Computed values

Formula; Case; Method; Remark; Result
amorphous multicomponent oxide with In, Ga and Zn cations in a mole ratio of 5:1:3; "O atom (neighbours Ga at 1.82 Å (which has 4 O), Zn at 1.99 Å (4 O), In at 2.10 Å (5 O); 2.57 Å from the defect) at an O vacancy (charge +2; the missing O was bonded to 2 In and 1 Ga; nearest metals In at 1.4 Å, In at 2.5 Å, Zn at 2.9 Å, Ga at 3.0 Å and Zn at 3.3 Å), 1 eV broadening, energy scale calibrated to ZnO's measured peak"; LAK with a full core hole on r2SCAN geometries; "such values missed their lab check; a learned potential made the glass; includes a lasting rearrangement of the glass"; "onset of the O K-edge absorption (where the cross-section reaches 0.25 Mb) 531.58 eV; centroid of the O K-edge absorption (over 528 to 548 eV) 538.51 eV; peak energy of the O K-edge absorption (1st of 4 peaks) 534.2 eV; peak energy of the O K-edge absorption (2nd of 4 peaks) 537.5 eV; peak energy of the O K-edge absorption (3rd of 4 peaks) 541.2 eV; peak energy of the O K-edge absorption (4th of 4 peaks) 546.9 eV"
Ga-Zn-O in the amorphous phase (Ga:Zn at. ratio 5:1); O atom (neighbours Ga at 1.84 Å (which has 4 O), Ga at 1.85 Å (4 O), Ga at 2.02 Å (4 O)), defect-free, quenched sample 5, 1 eV broadening, energy scale calibrated to ZnO's measured peak; r2SCAN with half a core hole; "such values missed their lab check; a learned potential made the glass"; "onset of the O K-edge absorption (where the cross-section reaches 0.25 Mb) 532.77 eV; centroid of the O K-edge absorption (over 528 to 548 eV) 539.20 eV; peak energy of the O K-edge absorption (1st of 4 peaks) 534.3 eV; peak energy of the O K-edge absorption (2nd of 4 peaks) 537.2 eV; peak energy of the O K-edge absorption (3rd of 4 peaks) 539.5 eV; peak energy of the O K-edge absorption (4th of 4 peaks) 545.0 eV"
In-Ga-O in the amorphous phase (In:Ga at. ratio 1:2); O atom (neighbours Ga at 1.84 Å (which has 4 O), Ga at 1.84 Å (4 O), In at 2.14 Å (7 O)), defect-free, quenched sample 3, 1 eV broadening, energy scale calibrated to ZnO's measured peak; r2SCAN with half a core hole; "such values missed their lab check; a learned potential made the glass"; "onset of the O K-edge absorption (where the cross-section reaches 0.25 Mb) 532.79 eV; centroid of the O K-edge absorption (over 528 to 548 eV) 539.31 eV; peak energy of the O K-edge absorption (1st of 2 peaks) 534.4 eV; peak energy of the O K-edge absorption (2nd of 2 peaks) 538.4 eV"
amorphous multicomponent oxide with In, Ga and Zn cations in a mole ratio of 3:2:1; O atom (neighbours Ga at 1.88 Å (which has 5 O), Zn at 1.98 Å (4 O), In at 2.12 Å (6 O), Ga at 2.22 Å (5 O)), defect-free, quenched sample 4, 1 eV broadening, energy scale calibrated to ZnO's measured peak; r2SCAN with half a core hole; "such values missed their lab check; a learned potential made the glass"; "onset of the O K-edge absorption (where the cross-section reaches 0.25 Mb) 532.50 eV; centroid of the O K-edge absorption (over 528 to 548 eV) 539.32 eV; peak energy of the O K-edge absorption (1st of 3 peaks) 534.9 eV; peak energy of the O K-edge absorption (2nd of 3 peaks) 538.9 eV; peak energy of the O K-edge absorption (3rd of 3 peaks) 543.7 eV"
In-Zn-O in the amorphous phase (In:Zn at. ratio 5:1); O atom (neighbours In at 2.07 Å (which has 5 O), In at 2.09 Å (5 O), In at 2.12 Å (5 O)), defect-free, quenched sample 7, 1 eV broadening, energy scale calibrated to ZnO's measured peak; r2SCAN with a full core hole; "such values missed their lab check; a learned potential made the glass"; "onset of the O K-edge absorption (where the cross-section reaches 0.25 Mb) 531.30 eV; centroid of the O K-edge absorption (over 528 to 548 eV) 537.99 eV; peak energy of the O K-edge absorption (1st of 3 peaks) 532.8 eV; peak energy of the O K-edge absorption (2nd of 3 peaks) 535.2 eV; peak energy of the O K-edge absorption (3rd of 3 peaks) 537.3 eV"
amorphous In-Zn oxide (In:Zn = 1:2); O atom (of those within 4 Å) whose 1s level changes most at an O vacancy (charge +2); r2SCAN with half a core hole; "such values missed their lab check; a learned potential made the glass; some sites aren't minima in HSE06; some sites include a lasting rearrangement of the glass"; "onset of the O K-edge absorption (where the cross-section reaches 0.25 Mb, with 1 eV broadening, calibrated to ZnO's measured peak, mean over the 10 sites where it's bonded to 1 In and 3 Zn) 531.39 eV; onset of the O K-edge absorption (where the cross-section reaches 0.25 Mb, with 1 eV broadening, calibrated to ZnO's measured peak, mean over the 5 sites where it's bonded to 4 Zn) 531.59 eV; centroid of the O K-edge absorption (over 528 to 548 eV, with 1 eV broadening, calibrated to ZnO's measured peak, mean over 31 sites) 538.48 eV; centroid of the O K-edge absorption (over 528 to 548 eV, with 1 eV broadening, calibrated to ZnO's measured peak, lowest of 31 sites) 537.70 eV; centroid of the O K-edge absorption (over 528 to 548 eV, with 1 eV broadening, calibrated to ZnO's measured peak, highest of 31 sites) 539.05 eV; scatter (1σ) of the centroid of the O K-edge absorption (over 31 sites) 0.27 eV"
low-density non-crystalline InGaZnO4 (mass density 5.53 g/cm³); "O atom (neighbours Ga at 1.90 Å (which has 4 O), Ga at 1.95 Å (4 O), Zn at 2.09 Å (4 O), In at 2.31 Å (4 O); 2.86 Å from the defect) at an O vacancy (charge +2; the missing O was bonded to 1 In and 2 Ga; nearest metals In at 2.1 Å, Ga at 2.6 Å, Ga at 2.6 Å, In at 3.3 Å and Zn at 3.4 Å), 1 eV broadening, energy scale calibrated to ZnO's measured peak"; LAK with a full core hole on r2SCAN geometries; "such values missed their lab check; a learned potential made the glass"; "onset of the O K-edge absorption (where the cross-section reaches 0.25 Mb) 532.68 eV; centroid of the O K-edge absorption (over 528 to 548 eV) 538.56 eV; peak energy of the O K-edge absorption (1st of 2 peaks) 534.0 eV; peak energy of the O K-edge absorption (2nd of 2 peaks) 543.0 eV"
amorphous multicomponent oxide with In, Ga and Zn cations in a mole ratio of 2:2:1; O atom (neighbours Ga at 1.96 Å (which has 4 O), Zn at 2.01 Å (4 O), Zn at 2.09 Å (4 O), In at 2.14 Å (5 O)), defect-free, quenched sample 5, 1 eV broadening, energy scale calibrated to ZnO's measured peak; r2SCAN with a full core hole; "such values missed their lab check; a learned potential made the glass"; "onset of the O K-edge absorption (where the cross-section reaches 0.25 Mb) 532.51 eV; centroid of the O K-edge absorption (over 528 to 548 eV) 538.19 eV; peak energy of the O K-edge absorption (1st of 3 peaks) 534.6 eV; peak energy of the O K-edge absorption (2nd of 3 peaks) 537.7 eV; peak energy of the O K-edge absorption (3rd of 3 peaks) 543.9 eV"
amorphous multicomponent oxide with In, Ga and Zn cations in a mole ratio of 4:2:3; O atom (neighbours Ga at 1.80 Å (which has 4 O), Zn at 2.08 Å (4 O), In at 2.12 Å (5 O)), defect-free, quenched sample 6, 1 eV broadening, energy scale calibrated to ZnO's measured peak; r2SCAN with a full core hole; "such values missed their lab check; a learned potential made the glass"; "onset of the O K-edge absorption (where the cross-section reaches 0.25 Mb) 531.97 eV; centroid of the O K-edge absorption (over 528 to 548 eV) 538.38 eV; peak energy of the O K-edge absorption (1st of 3 peaks) 534.2 eV; peak energy of the O K-edge absorption (2nd of 3 peaks) 543.4 eV; peak energy of the O K-edge absorption (3rd of 3 peaks) 546.6 eV"
Ga-Zn-O in the amorphous phase (Ga:Zn at. ratio 1:1); mean spectrum of 8 random O atoms, defect-free, quenched sample 6, 1 eV broadening, energy scale calibrated to ZnO's measured peak; r2SCAN with a full core hole; "such values missed their lab check; a learned potential made the glass"; "onset of the O K-edge absorption (where the cross-section reaches 0.25 Mb) 532.47 eV; centroid of the O K-edge absorption (over 528 to 548 eV) 538.66 eV; peak energy of the O K-edge absorption (the only peak) 535.1 eV"
amorphous multicomponent oxide with In, Ga and Zn cations in a mole ratio of 2:1:3; O atom (neighbours Ga at 1.91 Å (which has 4 O), Zn at 2.00 Å (4 O), Zn at 2.11 Å (4 O), In at 2.17 Å (4 O)), defect-free, quenched sample 3, 1 eV broadening, energy scale calibrated to ZnO's measured peak; LAK with a full core hole on r2SCAN geometries; "such values missed their lab check; a learned potential made the glass"; "onset of the O K-edge absorption (where the cross-section reaches 0.25 Mb) 532.05 eV; centroid of the O K-edge absorption (over 528 to 548 eV) 538.43 eV; peak energy of the O K-edge absorption (1st of 5 peaks) 534.9 eV; peak energy of the O K-edge absorption (2nd of 5 peaks) 537.1 eV; peak energy of the O K-edge absorption (3rd of 5 peaks) 539.8 eV; peak energy of the O K-edge absorption (4th of 5 peaks) 545.4 eV"
amorphous multicomponent oxide with In, Ga and Zn cations in a mole ratio of 1:2:1; O atom (neighbours Ga at 1.90 Å (which has 4 O), Ga at 1.94 Å (4 O), Zn at 2.11 Å (4 O), In at 2.39 Å (5 O)), defect-free, quenched sample 6, 1 eV broadening, energy scale calibrated to ZnO's measured peak; r2SCAN with half a core hole; "such values missed their lab check; a learned potential made the glass"; "onset of the O K-edge absorption (where the cross-section reaches 0.25 Mb) 532.42 eV; centroid of the O K-edge absorption (over 528 to 548 eV) 538.86 eV; peak energy of the O K-edge absorption (1st of 2 peaks) 534.6 eV; peak energy of the O K-edge absorption (2nd of 2 peaks) 538.8 eV"